Simulation summary

Cd2MgO4Sn [Amm2, no. 38], neutral cadmium-on-magnesium antisite (CdMg), 32 atoms per supercell, pure elements as reference by PET-OMat-S+D3(BJ) (machine-learned potential) (remark: doubtful: a label or description may not fit the structure that was computed) -> ΔEf 3.29 eV
GaIn6Sb7 [P1, no. 1], neutral oxygen interstitial (O_i), 28 atoms per supercell, pure elements as reference by DFT-HSE06 (remark: doubtful: it includes the strain energy of another functional's geometry) -> ΔEf -1.32 eV